Computed values

| Compound | Case | Functional | Remark | Result |
|---|---|---|---|---|
| bare Ru(0001) | Si(NCO)4 adsorbed on a full inhibitor layer of (dimethylamino)trimethylsilane (bound by SiMe3(NMe2) → SiC5H14N* + ½ H2; 1.9 per nm²), less one molecule per cell,, 1.57 nm² cell | transition-state theory on r²SCAN+rVV10 | not checked against measurements; with estimated vibrations | activation energy of non-dissociative desorption at 250 °C (Arrhenius) 3.74 eV; lg(A/s⁻¹) for desorption of the undissociated molecule, T = 250 °C 22.9; log10 k_des (k_des in s⁻¹) for desorption of the intact molecule at 150 °C -21.7; log10 k_des (k_des in s⁻¹) for desorption of the intact molecule at 250 °C -13.2; log10 k_des (k_des in s⁻¹) for desorption of the intact molecule at 350 °C -7.4 |
| TiN(111) with NH adsorbed at full coverage in the would-be N positions of the next layer | tetrakis(tert-butoxo)hafnium adsorbed, simulation cell cross-section 1.47 nm² | transition-state theory on optB88-vdW//r²SCAN+rVV10 | not checked against measurements | activation energy of non-dissociative desorption at 250 °C (Arrhenius) 1.18 eV; log10 k_des (k_des in s⁻¹) for desorption of the intact molecule at 150 °C 5.8; log10 k_des (k_des in s⁻¹) for desorption of the intact molecule at 250 °C 8.5; log10 k_des (k_des in s⁻¹) for desorption of the intact molecule at 350 °C 10.3; log10 k_des (k_des in s⁻¹) for desorption of the intact molecule at 450 °C 11.6 |
| clean Cu(111) surface | hydridodimethylaluminium adsorbed on a full inhibitor layer of butanethiol (bound by BuSH → C4H9S* + ½ H2; 6.1 per nm²), less one molecule per cell,, simulation cell cross-section 1.48 nm² | transition-state theory on optB88-vdW//r²SCAN+rVV10 | not checked against measurements; with estimated vibrations | activation energy of non-dissociative desorption at 250 °C (Arrhenius) 1.34 eV; log10 k_des (k_des in s⁻¹) for desorption of the intact molecule at 150 °C 0.4; log10 k_des (k_des in s⁻¹) for desorption of the intact molecule at 250 °C 3.4; log10 k_des (k_des in s⁻¹) for desorption of the intact molecule at 350 °C 5.5 |
| clean W(110) surface | MoF6 adsorbed on a full inhibitor layer of aniline (bound by aniline → C6H6N* + ½ H2; 2.7 per nm²), simulation cell cross-section 1.48 nm² | transition-state theory on r²SCAN+rVV10 | not checked against measurements; with estimated vibrations | activation energy of non-dissociative desorption at 400 °C (Arrhenius) 2.43 eV; lg(A/s⁻¹) for desorption of the undissociated molecule, T = 400 °C 16.6; log10 k_des (k_des in s⁻¹) for desorption of the intact molecule at 250 °C -6.8; log10 k_des (k_des in s⁻¹) for desorption of the intact molecule at 400 °C -1.6; log10 k_des (k_des in s⁻¹) for desorption of the intact molecule at 550 °C 1.7 |